First-principles data

We ran HISS on a Si dangling bond (backed by three Si) with added OH near the Si₂N₂O/Si(001) interface (1.0 Å deep in Si, measured from interface 2) (remark: one site in one model; the site was built around H, so may be tight; a lower structure may be missing; its depth differs with its charge; not checked against measurements) and found that its BE relative to a free OH radical (positive = bound), charge state 0 initial and final is 4.33 eV, its Eb (positive = bound) vs. free OH radical, EF = E_VBM of Si is 4.25 eV, its passivation energy relative to a free OH radical (positive for binding), mid-gap Fermi level in Si is 4.33 eV and its Eb relative to an isolated OH radical (positive if bound), EF at the conduction-band minimum of Si is 4.19 eV.